Calculated properties

Formula; Space group; System; Theory; Remark; Result
clean NiSi(010) slab (Miller indices referred to the Pnma cell with b shortest); -; "I atom (in I2Ti; bonded to Ti, and to Ni of the surface; one of 2 alike) of reacted TiI4 (split into I2Ti (on Ni and Si), I (on Si) and I (on Ni)), coverage = 0.89/nm2"; r2SCAN ΔSCF on r2SCAN+rVV10 geometries; "its lab check passed, but had no case like this; the thin slab distorts; the surface is metastable, as it has a lower form; other products may be lower"; core-level I 3d5/2 binding energy (from the Fermi level, calibrated to one measured line) 619.15 eV
a single Zn adatom at a close-packed step of Cu(100); -; -; r2SCAN+rVV10; -; energy at the step's foot relative to the terrace -0.391 eV
zincblende SiC; -; C_Si-Hᵢ associate, 3C polytype, charge 0, spin 1/2, about C3v symmetry, nucleus: Si with 4 C at 1.87 to 1.95 Å, 3.06 Å from the atom with the most spin, mean of 6 alike; PBEsol on HSE06 geometries; the isotropic part lacks core polarization; "isotropic ²⁹Si hyperfine coupling a -7.11 MHz; axial ²⁹Si hyperfine coupling b (A∥ = a + 2b) -1.61 MHz"
interstitial F in amorphous In-Ga-Zn oxide (In:Ga:Zn = 2:3:1); -; at a site where it rests at charge -1 as a fluoride ion, with F bonded to Ga at 1.99 Å, Ga at 1.99 Å, Fermi level at the conduction band minimum, against ½F2; DD-PBE0; "a learned potential made the glass; not checked against measurements; one site in one model; may include the glass's own relaxation"; formation energy (charge -1) -3.61 eV
wurtzite GaN; -; Fe_Ga-Mg_Ga associate, charge 0, spin 2, about Cs symmetry, nucleus: Ga with 4 N at 1.94 to 1.96 Å, 3.21 Å from the atom with the most spin, mean of 2 alike; HSE06; the isotropic part lacks core polarization; "isotropic ⁶⁹Ga hyperfine coupling a 10.1 MHz; axial ⁶⁹Ga hyperfine coupling b (A∥ = a + 2b) 1.38 MHz"
2H-AlN; -; Ca_Al-Y_Al associate, charge +1, spin 1, about Cs symmetry, nucleus: Y with 5 N at 2.13 to 2.96 Å, part of the defect, 4.67 Å from the atom with the most spin; r2SCAN on HSE06 geometries; the isotropic part lacks core polarization; "isotropic ⁸⁹Y hyperfine coupling a 0.19 MHz; axial ⁸⁹Y hyperfine coupling b (A∥ = a + 2b) -0.21 MHz"
gaseous CuF(hfac); -; name: fluoro(hexafluoroacetylacetonato)copper; binary-encounter-Bethe (BEB) theory on G0W0 levels//ωB97X-D3(BJ); not checked against measurements; "total electron-impact ionization cross section at 100 eV 21.1 Å²; total electron-impact ionization cross section at 200 eV 19.7 Å²; total electron-impact ionization cross section at 500 eV 13.3 Å²; total electron-impact ionization cross section at 1000 eV 8.59 Å²"
amorphous In-Zn oxide (In:Zn = 5:1); -; "O atom (bonded to 4 In; 2.88 Å from the defect) at an O vacancy holding two H (charge 0; as two H on metals; the missing O was bonded to 2 In and 1 Zn; nearest metals Zn at 1.9 Å, In at 2.2 Å, In at 2.4 Å, Zn at 3.2 Å and In at 3.4 Å)"; r2SCAN; "not checked against measurements; a learned potential made the glass; the structure isn't a minimum in HSE06; with the core hole its sign may differ"; "initial-state O 1s binding-energy shift (relative to its element's mean in the defect-free film) 0.03 eV; initial-state O 1s binding-energy shift (relative to the same atom without the defect) -0.19 eV"
monoclinic HfO₂; P2₁/c, no. 14; C_O-V_O associate, on O bonded to 4 Hf at 2.20 Å on average and O bonded to 4 Hf at 2.20 Å on average, magnetization 1 μB per cell at charge -1 and 0 μB per cell at charge -2, not the lowest-energy form at charge -1; DD-r2SCAN; -; "transition level above valence band (-1/-2) 4.90 eV; transition level below conduction band (-1/-2) 1.68 eV"
sinoite (Si₂N₂O); -; Mn_Si center, charge +1, spin 1, about C1 symmetry, nucleus: N with 1 Mn at 1.75 Å and 2 Si at 1.75 to 1.77 Å, 1.75 Å from the atom with the most spin; HSE06; -; "isotropic ¹⁴N hyperfine coupling a -5.32 MHz; axial ¹⁴N hyperfine coupling b (A∥ = a + 2b) -1.52 MHz; quadrupole coupling eQVzz/h of ¹⁴N 1.66 MHz; field-gradient asymmetry η 0.87; net spin on the atom (in its Voronoi cell) -0.022 electrons; net s spin on the atom (in its PAW sphere) -0.004 electrons"
pristine Zn-O bond near the interface of non-crystalline Al₂O₃ on ZnO(112̄0); -; 0.1 Å into the ZnO from interface 1, total charge 0, reaction: Zn-O + H2 → Zn-H + H-O; RPBE; "one path at one site in one model; not checked against measurements"; reverse barrier 0.44 eV
HI(ads) → H(ads) + I(ads) over Mo(110) at 1.8 nm⁻² CH₂CHCHCH₂ precoverage; -; periodic surface cell of 1.12 square nanometres; RPBE//rev-vdW-DF2; "the layer has a lower arrangement that the search missed; the clean surface was searched harder than the layer; the saddle is mainly another motion than the bond's breaking; the clean surface's value is doubtful"; energy of the transition state less that on the clean surface, both relative to the gas 0.19 eV
gas-phase ion-pair formation e⁻ + La(NMe2)2(OH) → La(NMe2)2⁺ + OH⁻ + e⁻; -; -; B2GP-PLYP-D3(BJ)//ωB97X-D3(BJ); not checked against measurements; thermochemical threshold energy at 0 K 8.02 eV
near-interface In vacancy at HfO₂ on In-terminated InAs(001); -; within the InAs layer, 1.0 Å from its lower (001) face (cation-terminated) adjoining HfO₂ at interface 2, first shell 2 As + 2 O; TASK; "one site in one model; one charge is only metastable; the defect moves or rebonds away from this site; includes a wider rearrangement of the stack; the same calculation in HSE06 missed its lab check"; "transition level above valence band of InAs (-1/-2) 1.26 eV; transition level above valence band of InAs (-1/-3) 0.90 eV"
cation-codoped polar orthorhombic HfO₂ containing Si (3.12% of cation sites) and Sn (3.12% of cation sites); -; fully relaxed, one Hf₃₀SiSnO₆₄ SQS, uniform switching through the tetragonal P4_2/nmc structure; PBEsol; "the same calculation in r2SCAN+rVV10 missed its lab check; the tetragonal structure is distorted; real films switch at far lower fields"; "intrinsic coercive field from the path's steepest slope (forward) 14.8 MV/cm; intrinsic coercive field from the path's steepest slope (backward) 15.3 MV/cm"
Se-doped BP (F-43m, 6.25% of P sites substituted, 2.7×10²¹ cm⁻³); -; non-SOC calculation, ordered array of neutral impurities, host at its undoped r2SCAN lattice constants; r2SCAN; not checked against measurements; "shift of the valence band edge on doping (aligned at the host's cores) -0.141 eV; spectral weight kept by the valence band edge 99 %; share of the valence band edge on Se 2.9 %; shift of the conduction band edge on doping (aligned at the host's cores) -0.157 eV; spectral weight kept by the conduction band edge 96 %; share of the conduction band edge on Se 6.2 %"
bond cleavage in Al(C₂H₅)₃* yielding Al(C₂H₅)₂* and C₂H₅* on the Al-terminated θ-CuAl₂(001) facet with a pre-existing I adlayer of 6.2 atoms per nm²; -; periodic surface cell of 1.46 square nanometres; harmonic transition-state theory on optB88-vdW//rev-vdW-DF2; "the same calculation in rev-vdW-DF2 missed its lab check on clean surfaces' barriers; may be too fast, as any rise to the separated fragments isn't counted"; "log10 of the forward rate constant in s⁻¹ (200 °C) -3.1; log10 of the forward rate constant in s⁻¹ (300 °C) -0.7; log10 of the forward rate constant in s⁻¹ (400 °C) 1.0; log10 of the reaction probability per collision from the gas (300 °C, if the layer doesn't block it) -11.6"
O vacancy in the interfacial region between Al₂O₃ and the In-terminated InP(001) substrate; -; 3.3 Å into the amorphous Al2O3 from interface 2, the lower cation-terminated (001) face of InP against Al2O3, at a site bonded to 3 Al, Fermi level at the VBM of InP, against O2 molecules; HSE06; "one site in one model; a nearby site is lower; a lower state of another sort isn't counted; includes a wider rearrangement of the stack; a lower structure may be missing; not checked against measurements"; formation energy (charge +2) 3.37 eV
nitrided SiO₂ on Si₀.₇₅Ge₀.₂₅(110) pseudomorphically strained to Si; -; "Si atom (bonded to 1 O at 1.64 Å and 3 Si at 2.35 to 2.37 Å; bonded to the added O; 1.1 Å into the Si0.75Ge0.25 from the interface) at an N dangling bond (backed by two Si) with O in place of the N (charge 0; 0.1 Å into the amorphous SiO2 from the interface) in a stack"; PBEsol ΔSCF on HSE06 geometries; "atoms' shifts narrowly missed their lab check; one small model of the interface; the frozen core made Si's shifts 12% too large in test molecules"; "core-level Si 2p binding-energy shift (relative to the same atom without the defect) 0.42 eV; initial-state part of the Si 2p shift (relative to the same atom without the defect) 0.39 eV; final-state (screening) part of the Si 2p shift (relative to the same atom without the defect) 0.03 eV"
amorphous GeSe2; -; reaction Se-Se + HBr → Se-Br + H-Se of one molecule with one Se-Se bond, at one 2.34 Å bond picked as typical, with the attacked Se bonded to 1 Se and 1 Ge, and the leaving Se to 1 Se and 1 Ge at an angle of 102° to the bond; rev-vdW-DF2 on r2SCAN+rVV10 geometries; "not checked against measurements; a learned potential made the glass"; energy of the molecule beside the bond before it reacts (relative to the free gas and the empty glass) -0.49 eV
amorphous Ga-Zn oxide (Ga:Zn = 2:1); -; "Zn atom (bonded to 4 O; to 5 O without the defect; 3.13 Å from the defect) at an O vacancy with one H 3.0 Å away (charge -1; as H on metal; the missing O was bonded to 2 Ga and 2 Zn; the metals nearest to the vacant site are Ga at 1.1 Å, Ga at 1.7 Å, Zn at 2.5 Å, Ga at 3.2 Å and Zn at 3.4 Å)"; LAK on r2SCAN geometries; "such values missed their lab check; a learned potential made the glass; metals trap two of the electrons; includes a lasting rearrangement of the glass"; quadrupole coupling C_Q of ⁶⁷Zn -12.3 MHz
clean (111) surface of aluminum; -; band of the antisymmetric C-H stretch of CH3 bonded to C (4 modes per cell) at the reacting site after the step Ru(dmbd)(CO)3 → Ru(dmbd)(CO)2* + CO* (dmbd = 2,3-dimethylbutadiene), slab model with a cell area of 1.1 nm²; rev-vdW-DF2; "such values missed their lab check in r2SCAN+rVV10; the product may have lower forms"; harmonic wavenumber (intensity-weighted mean) 2992 cm-1
2-atom Sb nanocluster on Ru(0001) with O occupying 25% of the hcp hollows in a (2×2) superstructure; -; lowest-energy structure found, unreacted with the surface; RPBE; "the same calculation in r2SCAN+rVV10 missed its lab check; rests on an intact structure that is metastable against reacting with the surface"; "binding energy per atom against isolated adatoms (positive if bound) -0.17 eV; energy to detach one atom as an isolated adatom -0.33 eV; binding energy per atom against free atoms (positive if bound) 3.16 eV"
amorphous Ga-Zn oxide (Ga:Zn = 1:5); -; "O atom (bonded to 3 Zn; to 4 Zn without the defect; 3.74 Å from the defect) at interstitial H (charge -1; as a hydroxyl; nearest metals Zn at 2.3 Å, Zn at 2.3 Å, Ga at 2.4 Å, Zn at 2.4 Å and Zn at 2.6 Å)"; LAK on r2SCAN geometries; "such values missed their lab check; a learned potential made the glass; it may ionize in a larger cell; metals trap two of the electrons, and in HSE06 such forms are almost never as stable as charge +1"; quadrupole coupling C_Q of ¹⁷O 1.96 MHz
diffusion of the pair of substitutional Al and a vacancy on Ti sites along the (011) twin boundary in C54 TiSi2; -; with a the shortest axis and c the longest; r2SCAN; not checked against measurements; migration barrier (along [01-1]) 2.96 eV
HfSiO4; I41/amd; Mn on Hf's site, charge -2, spin 5/2, about D2d symmetry, nucleus: Mn with 8 O at 2.17 to 2.42 Å, part of the defect and with the most spin; r2SCAN on HSE06 geometries; not checked against measurements; quadrupole coupling eQVzz/h of ⁵⁵Mn 33.1 MHz
a-InGaZnO (In:Ga:Zn = 1:1:2); -; "O atom (neighbours Ga at 1.89 Å (which has 4 O), Zn at 1.93 Å (3 O), Zn at 2.02 Å (4 O), In at 2.59 Å (6 O); 3.14 Å from the defect) at an O vacancy holding one H (charge 0; as H on metal; the missing O was bonded to 3 In and 1 Zn; nearest metals Zn at 1.9 Å, In at 2.0 Å, In at 2.3 Å, In at 2.6 Å and Zn at 3.7 Å)"; HSE06 on r2SCAN geometries; "a learned potential made the glass; it may ionize in a larger cell; this form is never the stable one in HSE06"; "net s spin on the atom (in its PAW sphere) 0.012 electrons; net p spin on the atom (in its PAW sphere) 0.042 electrons"
gas-phase dissociative electron attachment e⁻ + Mg(iPr)2 → Mg(iPr)⁻ + iPr; -; -; PBE0-D3(BJ)//ωB97X-D3(BJ); not checked against measurements; thermochemical threshold energy at 0 K 1.01 eV
Ir(110)/Hf₀.₅Zr₀.₅O₂(100)/Ir(110) heterostructure in short circuit with Hf₀.₅Zr₀.₅O₂ in the P42/nmc phase; -; 8 cation planes thick, ordered alloy, clamped to the polar phase's lattice, pseudocubic indices, fourfold axis in the plane along the polar phase's long axis, fcc Ir strained to fit the film, abrupt single-domain model, at the narrower of its two interfaces; r2SCAN+rVV10; "not checked against measurements; the film reconstructed here"; "areal density of contacts from the film's Hf to the electrode's Ir 7.6 per nm²; shortest length of contacts from the film's Hf to the electrode's Ir 2.88 Å; mean length of contacts from the film's Hf to the electrode's Ir 3.20 Å"
bare m-ZrO₂(001) surface; -; ordered monolayer of the phosphonic acid C8H19O3P (R-PO(OH)2 → RPO3H* + H*, R = octyl, H* on a surface anion), 2.48 molecules per square nanometre, with 2 in the computational cell; rev-vdW-DF2; "not checked against measurements; the surface may rebuild to a lower form; protons moved, so the layer isn't quite the equation's product; includes a rearrangement of the surface"; "reaction energy per molecule (from the uncoated surface and the gas, negative if favourable) -4.06 eV; reaction energy per area (from the uncoated surface and the gas, negative if favourable) -10.1 eV/nm²"
a-InGaZnO (In:Ga:Zn = 1:4:1); -; "O atom (bonded to 2 In and 1 Ga; 3.52 Å from the defect) at an O vacancy holding one H (charge -1; as H on metal; the missing O was bonded to 2 Ga and 1 Zn; nearest metals Ga at 1.5 Å, Ga at 1.5 Å, Zn at 2.1 Å, Zn at 3.5 Å and Zn at 3.6 Å)"; HSE06 on r2SCAN geometries; "such values missed their lab check; a learned potential made the glass; metals trap two of the electrons, and in HSE06 such forms are almost never as stable as charge +1"; quadrupole coupling C_Q of ¹⁷O 5.82 MHz
*CH₃N(CH₂)CH₃ → *CH₃N(CH₂)CH₂ + *H on Ni₂Al₃(101̄1) (Al-terminated); -; -; harmonic transition-state theory on rev-vdW-DF2; this method missed its lab check on barriers; "log10 of the forward rate constant in s⁻¹ (200 °C) -0.1; log10 of the forward rate constant in s⁻¹ (300 °C) 2.1; log10 of the forward rate constant in s⁻¹ (400 °C) 3.7; log10 of the backward rate constant in s⁻¹ (300 °C, per site at unit coverages) -2.7"